Calculated properties

HSE06 hybrid DFT predicts that CoScC2(100) surface (P4/nmm, #129) (11.6 Å film) has a work function Φ of 3.73 eV.
HSE03 gives the (110) surface of Nb5Mo4Al (P4/mmm) (9.1 Å film) a work function Φ of 4.63 eV.
HSE12 gives Al4CuTi2(11-20) surface (R3m, #160) (4.2 Å film) (remark: doubtful: the cells may differ in a second way, such as a distortion that only some of them made, so their differences needn't come from the stated change) a work function Φ of 4.07 eV.
HSE06 hybrid DFT gives CaSr8(001) surface (I4/mmm, #139) (11.8 Å film) a work function Φ of 2.62 eV.
r2SCAN meta-GGA gives NaCl-type PuAs(001) surface (11.5 Å film) a work function Φ of 3.77 eV.
DFT (PBEsol) predicts that Al3Sc5(110) surface (P4/mmm, #123) (4.4 Å film) has a work function Φ of 3.51 eV.
HSE06 hybrid DFT gives InZnHf4C2(11-20) surface (P-6m2, #187) (4.9 Å film) a work function Φ of 3.42 eV.
r2SCAN+SOC gives AlW2(11-20) surface (P-3m1, #164) (13.3 Å film) a work function Φ of 4.91 eV.
r2SCAN meta-GGA predicts that CoFe7(110) surface (Fmmm, #69) (4.0 Å film) has a work function Φ of 4.51 eV.
HSE06 hybrid DFT predicts that the (100) surface of Ti5Cu (Cmmm) (6.0 Å film) has a work function Φ of 3.81 eV.
HSE06 hybrid DFT gives AuRa2O3(100) surface (Immm, #71) (7.7 Å film) a work function Φ of 2.00 eV.
DFT (PBEsol) predicts that the (001) surface of VPd (P4/nmm) (17.8 Å film) has a work function Φ of 4.96 eV.